Computed values

We ran HSE06 hybrid DFT on a neutral Zn-on-Ti antisite (site 1 of 4) in Ti8ZnSb2 in P-1 (33-atom cell) and found that its near-Fermi-level density of states (DOS, window half-width ≈ 0.4 eV) is 0.675 states/eV per atom.
When the neutral Ga self-interstitial in NaBaGaF6 in P312 (27-atom cell) is calculated with HSE06 hybrid DFT, the greatest distance moved by any host atom is 1.671 Å.
When Mn at the vanadium position in VTe2 in P-3m1 (1 in 9) is calculated with PBEsol+DMFT, the max. long-lived d moment (PM state) is 3.266 Bohr magnetons and the largest instantaneous d-shell magnetic moment is 3.467 Bohr magnetons.
We ran HSE06 hybrid DFT on a (10-10)-oriented surface of Mn3Cu4Ge2 in P-62m (6.0 Å film) and found that its computed bandgap is 0.0 eV.